DFT results

| formula | space group | method | calculated band gap [eV] |
|---|---|---|---|
| orthorhombic Cu2Pt3Ti | No. 65 | DFT (r2SCAN) | 0.00 |
| cubic MoNaFr2I6 | No. 225 | r2SCAN+U+rVV10 | 1.99 |
| monoclinic Y2TlNa3O6 | No. 12 | hybrid DFT (HSE06) | 3.37 |
| orthorhombic SnZrCuS4 | No. 74 | DFT (r2SCAN) | 0.00 |
| NaAgS2O3·H2O | Pc | hybrid DFT (HSE06) | 3.29 |
| tetragonal TaTiNiO6 | No. 102 | hybrid DFT (HSE06) | 2.10 |
| tetragonal SnMg2O4 | No. 91 | hybrid DFT (HSE06) | 4.75 |
| orthorhombic PdCaSi | No. 62 | hybrid DFT (HSE06) | 0.00 |